Compound & Space group & Functional & Result \\
\hline
Li6Cr2O7 & P-1, no. 2 & r²SCAN+U shifted to the HSE06 gap & refractive index n (λ → ∞) 2.03; electronic part of the relative permittivity (εel) 4.13; RI at 589 nm 2.13; static electronic birefringence 0.178; birefringence (λ = 589 nm) 0.240; Abbe number 9.8 \\
TaW & C2/m, no. 12 & DFT (r2SCAN) & rigidity modulus 89.9 GPa; Young's modulus E 241 GPa; Poisson's ratio 0.34; D_calc 18 g cm⁻³; B 255 GPa; A^U 0.07 \\